Simulation summary

At the HISS level, V_As near the In0.5Ga0.5As/InP(001) interface, with the In0.5Ga0.5As pseudomorphic (d_int = 6.6 Å in In0.5Ga0.5As (interface #1), 1NN shell: 2 Ga, 2 In) (remark: one site in one model; not converged with the cell's size; the same calculation in HSE06 missed its lab check) shows a U_eff (q = 0) of -0.04 eV and a U_eff (q = -1) of 0.47 eV.
At the HSE06+D3(BJ) level, S on O's site near the interface of amorphous HfO2 on monolayer MoS2 (1.4 Å into the amorphous HfO2 from interface 2, at a site bonded to 3 Hf) (remark: one site in one model; a nearby site is lower; a lower state of another sort isn't counted; includes a wider rearrangement of the stack; not converged with the cell's size; an unsure charge correction; its depth differs with its charge; this method missed its lab check) shows a U_eff (q = +4) of 1.20 eV.
At the TASK level, an O vacancy near the interface of SiO2 on the polar faces of Al0.25Ga0.75N (4.4 Å into the amorphous SiO2 from interface 1, the metal face, (0001), of Al0.25Ga0.75N against SiO2, at a site bonded to 2 Si) (remark: one site in one model; includes a wider rearrangement of the stack; not converged with the cell's size; the same calculation in HSE06 missed its lab check) shows a U_eff (q = +1) of 0.81 eV.
At the HSE06 level, an In vacancy in the interface region of HfO2 on In-terminated InAs(001) (3.5 Å into the InAs from interface 2, the lower cation-terminated (001) face of InAs against HfO2, at a site bonded to 4 As) (remark: one site in one model; the defect moves or rebonds away from this site; not converged with the cell's size; this method missed its lab check) shows a U_eff (q = 0) of -0.86 eV.